First-principles data

According to PBE0-D3(BJ)//ωB97X-D3(BJ), the gas-phase ion-pair formation e⁻ + Ni(EtCp)2 → Ni(EtCp)⁺ + EtCp⁻ + e⁻ (remark: not checked against measurements; a ground state's spin is unsure) has a thermochemical threshold energy at 0 K of 8.42 eV.

According to B2GP-PLYP-D3(BJ)//ωB97X-D3(BJ), the gas-phase dissociative electron attachment e⁻ + HfCl4(py) → HfCl3(py)⁻ (rearranged) + Cl (py: pyridine) (remark: not checked against measurements) has a thermochemical threshold energy at 0 K of 2.68 eV.

At the ωB97M-V//ωB97X-D3(BJ) level, the gas-phase dissociative ionization e⁻ + Si(NMe2)4 → Si(NMe2)3 + NMe2⁺ + 2 e⁻ (remark: not checked against measurements; a ground state's spin is unsure; the ion is taken intact, though it has a lower isomer) shows a thermochemical threshold energy at 0 K of 13.13 eV.

At the B2GP-PLYP-D3(BJ)//ωB97X-D3(BJ) level, the gas-phase dissociative electron attachment e⁻ + InH2(NHtBu) → InH(NHtBu) + H⁻ (remark: not checked against measurements) shows a thermochemical threshold energy at 0 K of 2.44 eV.

At the ωB97M-V//ωB97X-D3(BJ) level, the gas-phase dissociative ionization e⁻ + BMe2(OiPr) → BMe2⁺ + OiPr + 2 e⁻ (remark: not checked against measurements) shows a thermochemical threshold energy at 0 K of 11.80 eV.

At the B2GP-PLYP-D3(BJ)//ωB97X-D3(BJ) level, the gas-phase dissociative ionization e⁻ + Nb(NtBu)F → NbF + NtBu⁺ (rearranged) + 2 e⁻ (remark: not checked against measurements) shows a thermochemical threshold energy at 0 K of 11.74 eV.

At the r2SCAN-D4//ωB97X-D3(BJ) level, the ionizing electron–CO(OH)$_2$ collision producing HOCO + OH⁺ + 2e in the gas phase (parent molecule: carbonic acid) shows a thermochemical threshold energy at 0 K of 17.63 eV.

According to PBE0-D3(BJ)//ωB97X-D3(BJ), the gas-phase dissociative ionization e⁻ + RuCp(SiH3)(CO)2 → RuCp(SiH3)(CO)⁺ + CO + 2 e⁻ (remark: not checked against measurements) has a thermochemical threshold energy at 0 K of 9.28 eV.

According to B2GP-PLYP-D3(BJ)//ωB97X-D3(BJ), the gas-phase dissociative electron attachment e⁻ + GeMe3(OPh) → GeMe3 + OPh⁻ (remark: not checked against measurements) has a thermochemical threshold energy at 0 K of 1.21 eV.

According to B2GP-PLYP-D3(BJ)//ωB97X-D3(BJ), the gas-phase dissociative electron attachment e⁻ + SnMeBr3 → SnMeBr2⁻ + Br (remark: not checked against measurements) has a thermochemical threshold energy at 0 K of 0.01 eV.

According to ωB97M-V//ωB97X-D3(BJ), the gas-phase dissociative ionization e⁻ + AsH2(OMe) → AsH2⁺ + OCH3 + 2 e⁻ (remark: not checked against measurements) has a thermochemical threshold energy at 0 K of 12.08 eV.

According to ωB97M-V//ωB97X-D3(BJ), the H-loss channel forming HONH⁻ in DEA to gaseous NH$_2$OH (parent molecule: hydroxylamine) (remark: not checked against measurements) has a thermochemical threshold energy at 0 K of 3.54 eV.

At the CCSD(T)//ωB97X-D3(BJ) level, the gas-phase dissociative ionization e⁻ + InH2(NEtMe) → InH2 + NEtMe⁺ (rearranged) + 2 e⁻ (remark: not checked against measurements) shows a thermochemical threshold energy at 0 K of 8.02 eV.

At the r2SCAN-D4//ωB97X-D3(BJ) level, the gas-phase dissociative ionization e⁻ + SnMe3(iPr) → SnMe3⁺ + iPr + 2 e⁻ (remark: not checked against measurements) shows a thermochemical threshold energy at 0 K of 8.71 eV.

According to B2GP-PLYP-D3(BJ)//ωB97X-D3(BJ), the CClBr + Br⁻ channel of DEA to gaseous CClBr$_2$ (remark: not checked against measurements) has a thermochemical threshold energy at 0 K of -0.92 eV.

According to PBE0-D3(BJ)//ωB97X-D3(BJ), the Ta(CF$_3$)F$_3$ + F⁻ channel of DEA to gaseous Ta(CF$_3$)F$_4$ (remark: not checked against measurements) has a thermochemical threshold energy at 0 K of 2.59 eV.